First-principles data

compound & symmetry & functional & cell volume per atom [Å3/atom] \\
\hline
Cs$_2$MgS$_4$Si & C2/c & HSE06 & 29.7 \\
As$_2$Pd$_3$ & Ibam & r²SCAN & 16.7 \\
GaS$_6$Y$_3$ & Cmc2$_1$ & r²SCAN & 22.9 \\
FeMn$_2$N$_4$V & P4/mmm & r²SCAN & 9.1 \\
C$_{16}$Ge$_8$Ta$_{11}$Ti$_9$ & R-3m & r²SCAN & 12.6 \\
Ag$_4$Al$_3$MgO$_8$ & R-3m & r²SCAN & 11.2 \\
Al$_8$B$_{14}$Cd & P-6m2 & r²SCAN & 9.4 \\
HgBeTe2 & P42/m & r²SCAN+rVV10 & 32.3 \\